Computed values

Calculations on a surface Si atom (bonded to 3 Si, and to F of the adsorbate; 5.4 Å below the adsorbate-free surface's top heavy atom) beside reacted XeF2 (split into Xe (with no bond to the surface) and 2 × F (on Si)) on Cl/Si(111) (1 ML, one Cl on each top Si) (areal coverage of 0.87 per square nanometer) with r2SCAN ΔSCF on r2SCAN+rVV10 geometries (remark: its lab check passed, but had no case like this; other products may be lower) yield a core-level Si 2p3/2 binding energy (from the vacuum level of the adsorbate-free surface, calibrated to one measured line) of 106.24 eV, a core-level Si 2p3/2 binding-energy shift (relative to the substrate's own line) of 1.17 eV, an initial-state part of the Si 2p3/2 shift (relative to the substrate's own line) of 0.83 eV and a final-state (screening) part of the Si 2p3/2 shift (relative to the substrate's own line) of 0.34 eV.